C15 ScAl<sub>2</sub> (Fd-3m, No. 227) was studied in TASK (remark: not checked against measurements), where its ballistic conductance per area (across the (001) plane) equals 0.510 ×10¹⁵ S/m², its ballistic conductance per area (across the (110) plane) equals 0.527 ×10¹⁵ S/m², its ballistic conductance per area (across the (111) plane) equals 0.527 ×10¹⁵ S/m² and its ballistic conductance per area (mean over all planes) equals 0.526 ×10¹⁵ S/m².
GaPd<sub>2</sub>Y (Pnma, No. 62) (crystal structure from r²SCAN, lattice constants ordered c < b < a) was studied in LAK, where its ballistic conductance per area (across the (111) plane) equals 0.443 ×10¹⁵ S/m².
Within GGA-PBEsol, C11b molybdenum digermanide (geometry optimized at the r²SCAN level) is found to have a ballistic conductance per area (across the (001) plane) of 0.230 ×10¹⁵ S/m², a ballistic conductance per area (across the (100) plane) of 0.154 ×10¹⁵ S/m², a ballistic conductance per area (across the (110) plane) of 0.150 ×10¹⁵ S/m², a ballistic conductance per area (across the (101) plane) of 0.183 ×10¹⁵ S/m² and a ballistic conductance per area (across the (111) plane) of 0.169 ×10¹⁵ S/m².
CuY<sub>2</sub>Ge<sub>6</sub> (Amm2, No. 38) (crystal structure from r2SCAN, cell edges b, a, c in order of increasing length) was studied in r²SCAN+SOC, where its ballistic conductance per area (across the (001) plane) equals 0.226 ×10¹⁵ S/m², its ballistic conductance per area (across the (100) plane) equals 0.338 ×10¹⁵ S/m², its ballistic conductance per area (across the (010) plane) equals 0.355 ×10¹⁵ S/m², its ballistic conductance per area (across the (110) plane) equals 0.315 ×10¹⁵ S/m², its ballistic conductance per area (across the (101) plane) equals 0.335 ×10¹⁵ S/m² and its ballistic conductance per area (across the (011) plane) equals 0.352 ×10¹⁵ S/m².
Within GGA-PBEsol, BaGe<sub>3</sub> (P6<sub>3</sub>/mmc, No. 194) (geometry optimized at the r²SCAN level) is found to have a ballistic conductance per area (across the (0001) plane) of 0.680 ×10¹⁵ S/m², a ballistic conductance per area (across the (10-10) plane) of 0.191 ×10¹⁵ S/m², a ballistic conductance per area (across the (11-20) plane) of 0.197 ×10¹⁵ S/m² and a ballistic conductance per area (across the (10-11) plane) of 0.561 ×10¹⁵ S/m².
NiZrSi (Pnma, No. 62) (crystal structure from r2SCAN, cell edges b, a, c in order of increasing length) was studied in LAK, where its ballistic conductance per area (across the (001) plane) equals 0.0744 ×10¹⁵ S/m², its ballistic conductance per area (across the (100) plane) equals 0.0576 ×10¹⁵ S/m², its ballistic conductance per area (across the (010) plane) equals 0.0868 ×10¹⁵ S/m², its ballistic conductance per area (across the (110) plane) equals 0.0823 ×10¹⁵ S/m², its ballistic conductance per area (across the (101) plane) equals 0.0695 ×10¹⁵ S/m² and its ballistic conductance per area (across the (011) plane) equals 0.0854 ×10¹⁵ S/m².
Al<sub>3</sub>NiY (Pnma, No. 62) (crystal structure from r2SCAN, cell edges b, a, c in order of increasing length) was studied in LAK, where its ballistic conductance per area (across the (001) plane) equals 0.230 ×10¹⁵ S/m², its ballistic conductance per area (across the (100) plane) equals 0.278 ×10¹⁵ S/m², its ballistic conductance per area (across the (010) plane) equals 0.589 ×10¹⁵ S/m², its ballistic conductance per area (across the (110) plane) equals 0.542 ×10¹⁵ S/m², its ballistic conductance per area (across the (101) plane) equals 0.272 ×10¹⁵ S/m² and its ballistic conductance per area (across the (011) plane) equals 0.559 ×10¹⁵ S/m².
InPdCa (Pnma, No. 62) (crystal structure from r2SCAN, cell edges b, a, c in order of increasing length) was studied in LAK, where its ballistic conductance per area (across the (111) plane) equals 0.509 ×10¹⁵ S/m².
PbIn<sub>4</sub>Sr<sub>3</sub> (Cmcm, No. 63) (r2SCAN-optimized geometry with lattice parameters a < b < c) was studied in HSE, where its ballistic conductance per area (across the (111) plane) equals 0.117 ×10¹⁵ S/m².
Within GGA-PBEsol, B2 LaMg (Pm-3m) (r2SCAN structure) is found to have a ballistic conductance per area (across the (001) plane) of 0.426 ×10¹⁵ S/m², a ballistic conductance per area (across the (110) plane) of 0.487 ×10¹⁵ S/m² and a ballistic conductance per area (across the (111) plane) of 0.500 ×10¹⁵ S/m².
CsCl-type LaAg (Pm-3m) (r2SCAN structure) was studied in GGA-PBEsol (remark: the lattice has imaginary phonons at 295 K in one or more functionals), where its ballistic conductance per area (across the (001) plane) equals 0.643 ×10¹⁵ S/m², its ballistic conductance per area (across the (110) plane) equals 0.687 ×10¹⁵ S/m² and its ballistic conductance per area (across the (111) plane) equals 0.712 ×10¹⁵ S/m².
Within r²SCAN, Pt<sub>3</sub>Sb (I4/mmm, No. 139) (geometry optimized at the r²SCAN level) is found to have a ballistic conductance per area (across the (001) plane) of 0.0587 ×10¹⁵ S/m², a ballistic conductance per area (across the (100) plane) of 0.164 ×10¹⁵ S/m², a ballistic conductance per area (across the (110) plane) of 0.167 ×10¹⁵ S/m², a ballistic conductance per area (across the (101) plane) of 0.162 ×10¹⁵ S/m² and a ballistic conductance per area (across the (111) plane) of 0.166 ×10¹⁵ S/m².
Rh<sub>2</sub>KAs<sub>2</sub> (I4/mmm, No. 139) (geometry optimized at the r²SCAN level) was studied in GGA-PBEsol, where its ballistic conductance per area (across the (001) plane) equals 0.120 ×10¹⁵ S/m², its ballistic conductance per area (across the (100) plane) equals 0.378 ×10¹⁵ S/m², its ballistic conductance per area (across the (110) plane) equals 0.364 ×10¹⁵ S/m², its ballistic conductance per area (across the (101) plane) equals 0.365 ×10¹⁵ S/m² and its ballistic conductance per area (across the (111) plane) equals 0.358 ×10¹⁵ S/m².
Within r²SCAN, Cu2Cd Laves phase (P63/mmc) (r2SCAN structure) is found to have a ballistic conductance per area (across the (0001) plane) of 0.699 ×10¹⁵ S/m², a ballistic conductance per area (across the (10-10) plane) of 0.803 ×10¹⁵ S/m², a ballistic conductance per area (across the (11-20) plane) of 0.830 ×10¹⁵ S/m² and a ballistic conductance per area (across the (10-11) plane) of 0.792 ×10¹⁵ S/m².
Within LAK, rammelsbergite (nickel diarsenide) (r²SCAN meta-GGA geometry, axes labelled b, a, c from longest to shortest) is found to have a ballistic conductance per area (across the (001) plane) of 0.411 ×10¹⁵ S/m², a ballistic conductance per area (across the (100) plane) of 0.345 ×10¹⁵ S/m², a ballistic conductance per area (across the (010) plane) of 0.375 ×10¹⁵ S/m², a ballistic conductance per area (across the (110) plane) of 0.366 ×10¹⁵ S/m², a ballistic conductance per area (across the (101) plane) of 0.417 ×10¹⁵ S/m² and a ballistic conductance per area (across the (011) plane) of 0.409 ×10¹⁵ S/m².
Within r²SCAN, ZnBaSi (P6<sub>3</sub>/mmc, No. 194) (geometry optimized at the r²SCAN level) is found to have a ballistic conductance per area (across the (0001) plane) of 0.0784 ×10¹⁵ S/m², a ballistic conductance per area (across the (10-10) plane) of 0.152 ×10¹⁵ S/m², a ballistic conductance per area (across the (11-20) plane) of 0.152 ×10¹⁵ S/m² and a ballistic conductance per area (across the (10-11) plane) of 0.147 ×10¹⁵ S/m².